DFT results

Compound, Symmetry, System, Functional, Remark, Result
"Ge(111), with one H on each top Ge atom", -, "etch step (*Ge)SiH2Cl + HCl(g) → *GeH + SiH2Cl2(g) (HCl breaking the last Si-Ge back bond), 1.25 nm² cell", r²SCAN+rVV10, -, vibrational zero-point correction to ΔE‡ with respect to the pre-reaction adsorption complex -0.03 eV; ZPE correction to the transition-state energy relative to the separated reactants -0.01 eV; zero-point contribution to the adsorption energy of the reactant 0.03 eV; ZPE contribution to the overall reaction energy (reactants and products both separated) 0.05 eV
ordered Hf0.5Zr0.5O2, Pc, "Ta substituting for Hf, total magnetic moment 0 μB for q = +1 and 1 μB for q = 0", HSE06, -, (+1/0) donor level above the valence band 4.66 eV; (+1/0) donor level below the conduction band 0.96 eV
hexagonal TaN (tantalum(III) nitride), P-6m2, "vacancy-mediated migration of Bi, substitutional on the N site, paired with V_N", r2SCAN, not checked against measurements; a structure wasn't relaxed in its final electronic state; activation energies built on it missed their lab check, "migration energy in the (001) plane 4.70 eV; upper limit on the migration energy for diffusion in all three dimensions 5.94 eV; maximum saddle-point energy of the dopant-moving jumps, with the lowest dopant–vacancy pair as zero 3.82 eV"
α-cristobalite SiO2(101) surface with 4.9 single silanol groups per nm², -, "loss peak (mostly the antisymmetric C-H stretch of CH3 bonded to Si) in the infrared difference spectrum (after less before, reacting groups only, field normal to the surface, 20 cm-1 line width) of the step O-SiMe3* + GaMe3 → O-GaMe2* + SiMe4 (earlier: SiMe3(NMe2) binds at O-H and loses NMe2 as HNMe2), in-plane cell area of 1.6 nm²", r²SCAN+rVV10, such values missed their lab check in r2SCAN+rVV10; the product may have lower forms, wave number (harmonic) 3095 cm⁻¹